Simulation summary

Q: What does r2SCAN+rVV10 give for a W atom occupying a Mg lattice site (3-fold site) in low-pressure magnesium boron nitride (1 in every 24 substituted) (remark: doubtful: the moment doesn't fit the electron count, so bands are partly filled on this k-mesh)?
A: The total magnetic moment per cell is 1 Bohr magnetons and the largest local magnetic moment (spin contribution) is 0.544 Bohr magnetons.

Q: What does GGA-PBEsol give for a neutral vacant Rb site in MnRb2Se2 [No. 72] (periodic cell with 30 atoms) (remark: not the ground state)?
A: The total magnetic moment per cell is 29 Bohr magnetons and the largest local magnetic moment (spin contribution) is 4.192 Bohr magnetons.

Q: What does r2SCAN+rVV10 give for a H atom occupying an O lattice site (site 3 of 4) in LuYGe2O7 [No. 5] (1 in every 21 substituted)?
A: The total magnetic moment per cell is 1 Bohr magnetons and the largest local magnetic moment (spin contribution) is 0.091 Bohr magnetons.

Q: What does WC give for a Cr atom occupying a Zn lattice site in wurtzite zinc(II) sulfide [No. 186] (with 25% chromium)?
A: The total magnetic moment per cell is 4 Bohr magnetons and the largest local magnetic moment (spin contribution) is 3.279 Bohr magnetons.

Q: What does r2SCAN+rVV10 give for an As atom occupying a Sn lattice site (6-fold site) in Sn3F8 (tritin octafluoride) [No. 14] (1 in every 12 substituted)?
A: The total magnetic moment per cell is 1 Bohr magnetons.

Q: What does r²SCAN give for Li substituting for Si in 2H-SiC [P63mc] (1 in 36)?
A: The total magnetic moment per cell is 3 Bohr magnetons and the largest local magnetic moment (spin contribution) is 0.363 Bohr magnetons.

Q: What does r²SCAN give for a Sn atom occupying a Fe lattice site in FeAsO4 (ferric arsenate) [No. 5] (1 in every 4 substituted) (remark: doubtful: the moment doesn't fit the electron count, so bands are partly filled on this k-mesh)?
A: The total magnetic moment per cell is 4.715 Bohr magnetons and the largest local magnetic moment (spin contribution) is 3.777 Bohr magnetons.

Task: estimate the r²SCAN result for a neutral N vacancy (site 5 of 6) in Sc5Al3N8 [P4mm] (32-atom cell) (remark: doubtful: the moment doesn't fit the electron count, so bands are partly filled on this k-mesh).
Answer: total magnetic moment per cell 0.515 Bohr magnetons and largest local magnetic moment (spin contribution) 0.053 Bohr magnetons